Hf₂ZnC (space group Cmcm, orthorhombic), (001) slab, 6.7 Å film by r²SCAN+SOC (remark: doubtful: it includes the strain energy of another functional's geometry) => surface energy 1.87 J/m²
LuRhSn (space group P-62m, hexagonal), (10-10) slab, 13.0 Å film by r²SCAN+SOC (remark: doubtful: it includes the strain energy of another functional's geometry) => surface energy 1.49 J/m²
Cu₂Ge₃O₈ (space group C2/m, monoclinic), (100) slab, 9.6 Å film by HISS (remark: not the ground state; doubtful: it includes the strain energy of another functional's geometry) => surface energy 0.57 J/m²
IrSi (iridium monosilicide) (space group P2₁/c, monoclinic), (010) slab, 11.4 Å film by HISS (remark: doubtful: it includes the strain energy of another functional's geometry) => surface energy 2.55 J/m²
NbW₃Mo (space group Fmm2, orthorhombic), (010) slab, 9.0 Å film by OFR2 (remark: doubtful: it includes the strain energy of another functional's geometry) => surface energy 3.17 J/m²
NiAs-type titanium monoselenide, (11-20) slab, 5.0 Å film by WC (remark: doubtful: it includes the strain energy of another functional's geometry) => surface energy 1.13 J/m²
InNbO4 (space group P2/c), (010) surface, 5.8 Å film by DFT-HSE06 => surface energy 0.72 J/m²
Mn₂FePdNi₂ (space group P4mm, tetragonal), (110) slab, 3.9 Å film by r²SCAN+rVV10 (remark: doubtful: it includes the strain energy of another functional's geometry) => surface energy 2.14 J/m²